Computed values

Ti4B3C (Pm)
functional: optB88-vdW
calculated band gap: 0.0 eV

Al2PSb (P3m1)
functional: HSEsol
calculated band gap: 0.8 eV

TiSnS4, nanosheet, lattice parameters set to ZrSnS4 values
functional: HSE06
calculated band gap: 1.0 eV

MgHg3S4 (Pm)
functional: r2SCANh
calculated band gap: 1.2 eV

zinc-blende AlAs (F-43m), -1.6% biaxial strain in the (110) plane
functional: PBEsol
calculated band gap: 1.1 eV
lab value: unstrained AlAs (F-43m): band gap = 2.16 eV (approximate)

wurtzite copper(I) hydride, ε_biax = +1% in the (10-10) plane
functional: WC
calculated band gap: 0.5 eV

Hg3Bi (Fm-3m)
functional: LDA
calculated band gap: 0.0 eV

CuPt-ordered GaAlAs2, +3% [1-100] uniaxial strain, lateral dimensions fixed
functional: HSE06@PBE
calculated band gap: 1.0 eV